Computed values

gaseous TaF4(NHtBu) (name: (tert-butylamido)tetrafluorotantalum) was studied in ωB97X-D3(BJ), where its Hirshfeld charge on the Ta atom equals 0.92 e, its least positive Hirshfeld charge on one F atom equals -0.23 e, its most positive Hirshfeld charge on one F atom equals -0.22 e and its Hirshfeld charge on the tert-butylamido ligand equals -0.01 e.

gaseous TaO2H (name: hydridodioxotantalum) was studied in ωB97X-D3(BJ), where its Hirshfeld charge on the Ta atom equals 0.93 e, its Hirshfeld charge on each O atom equals -0.40 e and its Hirshfeld charge on the H atom equals -0.12 e.

Within ωB97X-D3(BJ), gaseous TaCl3(OtBu) (name: (tert-butoxo)trichlorotantalum) is found to have a Hirshfeld charge on the Ta atom of 0.58 e, a Hirshfeld charge on each Cl atom of -0.18 e, a Hirshfeld charge on the tert-butoxo ligand of -0.03 e, a Hirshfeld spin population on the Ta atom of 0.79, a Hirshfeld spin population on each Cl atom of 0.05 and a Hirshfeld spin population on the tert-butoxo ligand of 0.04.

Within ωB97X-D3(BJ), gaseous TaO(OMe) (name: methoxooxotantalum) is found to have a Hirshfeld charge on the Ta atom of 0.48 e, a Hirshfeld charge on the lone O on the central Ta of -0.40 e and a Hirshfeld charge on the methoxo ligand of -0.09 e.

Within ωB97X-D3(BJ), gaseous Ta(NEt)H3⁻ (doublet, anion of: (ethylimido)trihydridotantalum) is found to have a Hirshfeld charge on the Ta atom of 0.17 e, a Hirshfeld charge on the ethylimido ligand of -0.47 e, a least positive Hirshfeld charge on one lone H on the central Ta of -0.24 e, a most positive Hirshfeld charge on one lone H on the central Ta of -0.23 e, a Hirshfeld spin population on the Ta atom of 0.91 and a Hirshfeld spin population on the ethylimido ligand of 0.00.

Within ωB97X-D3(BJ), gaseous Ta(CH2Ph)Cl4 (name: (benzyl)tetrachlorotantalum) is found to have a Hirshfeld charge on the Ta atom of 0.59 e, a Hirshfeld charge on the benzyl ligand of 0.01 e, a least positive Hirshfeld charge on one Cl atom of -0.16 e and a most positive Hirshfeld charge on one Cl atom of -0.14 e.

Within ωB97X-D3(BJ), gaseous Ta(NtBu)(NMe2)2 (name: (tert-butylimido)bis(dimethylamido)tantalum) is found to have a Hirshfeld charge on the Ta atom of 0.54 e, a Hirshfeld charge on the tert-butylimido ligand of -0.32 e, a Hirshfeld charge on each dimethylamido ligand of -0.11 e, a Hirshfeld spin population on the Ta atom of 0.98, a Hirshfeld spin population on the tert-butylimido ligand of 0.00 and a Hirshfeld spin population on each dimethylamido ligand of 0.01.

gaseous Ta(NtBu)(OH)3 (name: (tert-butylimido)trihydroxotantalum) was studied in ωB97X-D3(BJ), where its Hirshfeld charge on the Ta atom equals 0.80 e, its Hirshfeld charge on the tert-butylimido ligand equals -0.28 e and its Hirshfeld charge on each hydroxo ligand equals -0.17 e.